Computed values

[LAK on r2SCAN geometries] amorphous-phase InGaZnO4, In atom (bonded to 6 O; 2.83 Å from the defect) at interstitial H (charge -1; as a hydroxyl; nearest metals Zn at 2.5 Å, Zn at 2.6 Å, In at 2.6 Å, In at 2.8 Å and Ga at 2.9 Å) (remark: such values missed their lab check, which had only other elements; a learned potential made the glass; metals trap two of the electrons, and in HSE06 such forms are almost never as stable as charge +1; includes a lasting rearrangement of the glass): C_Q(¹¹⁵In) = -175 MHz